First-principles data

compound	symmetry	theory	ΔH_f [eV per atom]
Al9AuPt8Ta8Hf	P31m, #157	r2SCAN	-0.75